{"compound": "hexagonal BN", "system": "Si_B–O_N, at the measured lattice, charge +1, spin 1/2, about Cs symmetry, nucleus: B with 3 N at 1.42 to 1.47 Å, 2.65 Å from the atom with the most spin, mean of 2 alike", "method": "r²SCAN on HSE06 geometries", "boron-11 quadrupole coupling constant (QCC) [MHz]": 3.72, "integrated spin magnetization in the atom's Voronoi volume [electrons]": 0.005}